## IrRhCo2 intermetallic (#8), -2% uniaxial strain along [010]
PET-OMat-S (machine-learned potential) results
strain-induced change in total energy: 5.023 meV per atom
uniaxial stress (tension positive): -6.413 GPa

## barium strontium titanium oxide (Ba2SrTi3O9) (#25), +2% uniaxial strain along [010]
r²SCAN results
strain-induced change in total energy: 3.559 meV per atom
uniaxial stress (tension positive): 4.460 GPa

## ordered CdSe0.5Te0.5 (#160), -1.5% biaxial strain in the (0001) plane
PET-OMat-S+D3(BJ) (machine-learned potential) results
strain-induced change in total energy: 3.180 meV per atom
mean in-plane stress σ∥ (positive = tensile): -1.100 GPa

## PS3Sn (#14), +1.5% biaxial strain in the (001) plane
PET-OMat-S (machine-learned potential) results
strain-induced change in total energy: 1.098 meV per atom
mean in-plane stress σ∥ (positive = tensile): 0.444 GPa

## AgAl4 intermetallic (#187), -2% biaxial strain in the (11-20) plane
EAM (force field) results
remark: doubtful: it relaxed to a cell whose proportions differ from the given one's by over 8%
strain-induced change in total energy: 5.981 meV per atom
mean in-plane stress σ∥ (positive = tensile): -2.819 GPa

## ordered Sn0.75Ge0.25O2 (#71), +1.5% uniaxial strain along [010], other dimensions held
GGA-PBE results
strain-induced change in total energy: 2.635 meV per atom
uniaxial stress (tension positive): 4.923 GPa

## SnPb2S3 (Immm), +4.5% biaxial strain in the (001) plane
PET-MAD-S 1.6 (machine-learned potential) results
strain-induced change in total energy: 29.08 meV per atom
mean in-plane stress σ∥ (positive = tensile): 3.794 GPa

## rutile-type F2Mg, +1% biaxial strain in the (001) plane
SevenNet-0 (machine-learned potential) results
strain-induced change in total energy: 1.130 meV per atom
mean in-plane stress σ∥ (positive = tensile): 1.578 GPa

## ordered Ba0.5Ca0.5TiO3 (#123), -0.5% uniaxial strain along [110]
GGA-PBEsol results
strain-induced change in total energy: 0.308 meV per atom
uniaxial stress (tension positive): -1.450 GPa

## barium lanthanum niobium oxide (Ba2LaNbO6) (#12), -3% biaxial strain in the (001) plane
GGA-PBE results
strain-induced change in total energy: 16.19 meV per atom
mean in-plane stress σ∥ (positive = tensile): -5.375 GPa

## ordered In0.5Al0.5As0.5Sb0.5 (#25), -3% biaxial strain in the (100) plane
GGA-PBE results
strain-induced change in total energy: 17.81 meV per atom
mean in-plane stress σ∥ (positive = tensile): -3.124 GPa

## Hf3ZrC2N2 (I4/mmm), -1.5% biaxial strain in the (001) plane
SevenNet-0 (machine-learned potential) results
strain-induced change in total energy: 9.793 meV per atom
mean in-plane stress σ∥ (positive = tensile): -8.837 GPa

## MnFe2Co intermetallic (#12), -1.2% uniaxial strain along [100]
SevenNet-0 (machine-learned potential) results
remark: doubtful: it relaxed to a cell whose proportions differ from the given one's by over 8%
strain-induced change in total energy: 2.090 meV per atom
uniaxial stress (tension positive): -2.277 GPa

## 10H-ZnS (P63mc), +2.4% uniaxial strain along [0001]
Stillinger-Weber (force field) results
strain-induced change in total energy: 2.223 meV per atom
uniaxial stress (tension positive): 1.513 GPa

## ordered Sn0.5Ge0.25Si0.25 (#25), -2.25% uniaxial strain along [100], other dimensions held
GGA-PBE results
strain-induced change in total energy: 4.684 meV per atom
uniaxial stress (tension positive): -2.190 GPa

## strontium niobium oxide (Sr2Nb2O7) (#36), -1.5% biaxial strain in the (100) plane, other dimensions held
PET-OMAD-S (machine-learned potential) results
strain-induced change in total energy: 3.892 meV per atom
mean in-plane stress σ∥ (positive = tensile): -3.141 GPa

## Ge3Ni3RuSi (#6), -2.4% biaxial strain in the (001) plane
SevenNet-0 (machine-learned potential) results
strain-induced change in total energy: 6.238 meV per atom
mean in-plane stress σ∥ (positive = tensile): -3.131 GPa

## As2S3, two-dimensional (2D) nanosheet, +2% uniaxial strain in its plane, at right angles to a shortest lattice vector
PET-MAD-S 1.6 (machine-learned potential) results
remark: doubtful: it relaxed to a cell whose proportions differ from the given one's by over 8%
strain-induced change in total energy: 1.471 meV per atom
uniaxial membrane stress (negative in compression): 0.454 N/m

## ordered Mg0.25Cd0.5Zn0.25S (#156), -2.4% uniaxial strain along [11-20]
GGA-PBE results
remark: doubtful: the cell isn't fully relaxed
strain-induced change in total energy: 2.748 meV per atom
uniaxial stress (tension positive): -1.365 GPa

## zinc-blende ZnSe (F-43m), +1% biaxial strain in the (001) plane
GGA-PBEsol results
strain-induced change in total energy: 0.985 meV per atom
mean in-plane stress σ∥ (positive = tensile): 0.764 GPa

## ordered Mo0.875W0.125 (#229), -2% uniaxial strain along [001]
GGA-PBEsol results
strain-induced change in total energy: 8.715 meV per atom
uniaxial stress (tension positive): -8.784 GPa

## SiGe7 (Pmm2), +2.25% shear strain between [100] and [010]
GGA-PBE results
strain-induced change in total energy: 1.145 meV per atom
σ_shear: 0.773 GPa

## NiCuAl (P3m1), +3.6% biaxial strain in the (10-10) plane, other dimensions held
EAM (force field) results
strain-induced change in total energy: 18.20 meV per atom
mean in-plane stress σ∥ (positive = tensile): 6.200 GPa

## As2GeKNa (#46), -1% biaxial strain in the (001) plane
GGA-PBE results
strain-induced change in total energy: 0.903 meV per atom
mean in-plane stress σ∥ (positive = tensile): -0.464 GPa

## ordered Sb2Se1.5Te1.5, two-dimensional (2D) nanosheet, -1.5% biaxial strain in its plane
PET-MAD-S 1.6 (machine-learned potential) results
strain-induced change in total energy: 3.162 meV per atom
avg. in-plane σ2D (tension > 0): -1.155 N/m

## SrFe2P4O14 (P-1), +1.5% biaxial strain in the (001) plane
MACE-MPA-0 (machine-learned potential) results
remark: not the ground state
strain-induced change in total energy: 2.565 meV per atom
mean in-plane stress σ∥ (positive = tensile): 2.128 GPa

## Zn2STe (P-4m2), -2% biaxial strain in the (001) plane
PET-OMAD-S (machine-learned potential) results
strain-induced change in total energy: 5.049 meV per atom
mean in-plane stress σ∥ (positive = tensile): -1.688 GPa

## LuInTa2O8 (P2), +3% biaxial strain in the (001) plane
PET-OMat-S+D3(BJ) (machine-learned potential) results
strain-induced change in total energy: 17.86 meV per atom
mean in-plane stress σ∥ (positive = tensile): 7.408 GPa

## 2H-CSi (#186), +1.5% biaxial strain in the (10-10) plane, other dimensions held
CHGNet 0.3.0 (machine-learned potential) results
strain-induced change in total energy: 6.410 meV per atom
mean in-plane stress σ∥ (positive = tensile): 5.963 GPa

## PtCu3Sn4 intermetallic (#10), +1% biaxial strain in the (010) plane
PET-OMat-S (machine-learned potential) results
strain-induced change in total energy: 1.290 meV per atom
mean in-plane stress σ∥ (positive = tensile): 1.026 GPa

## ordered CdGe0.5Si0.5O3 (#146), +1.6% uniaxial strain along [0001]
PET-OMat-S (machine-learned potential) results
strain-induced change in total energy: 1.624 meV per atom
uniaxial stress (tension positive): 2.899 GPa

## GeSi3 (R3m), +2% biaxial strain in the (0001) plane, other dimensions held
Tersoff (force field) results
strain-induced change in total energy: 11.36 meV per atom
mean in-plane stress σ∥ (positive = tensile): 4.226 GPa